Computed values

CoFeO3 in Pnma, (010) surface / r²SCAN+U (remark: may be polar) / γ_surf: 1.6 J/m^2
alpha-Ti2Be17, (0001) facet / r2SCAN meta-GGA / γ_surf: 2.5 J/m^2